Simulation summary

Calculations on a neutral missing Si atom in Ge3Si (R-3, rhombohedral) (Si-rich limit, 64-atom supercell) with DFT-HSE06 (remark: doubtful: it includes the strain energy of another functional's geometry) yield a defect formation energy of 1.21 eV.
Calculations on a neutral Mg vacancy in SrMg2ScAu4 (R-3m) (32-atom cell, from the pure elements) with DFT-r2SCAN yield a defect formation energy of 1.56 eV.
With DFT-PBEsol, we obtain for a Mn-on-Mg substitution (site 1 of 3) in AlMg5Ca6 (C2/m, monoclinic) (1 out of 10) a substitutional energy of 1.73 eV.
Calculations on Al3Cu2Ag3 (P3m1, trigonal) with rMS-RPBEl yield a N(E) within ~0.4 eV of EF of 0.304 states/eV per atom.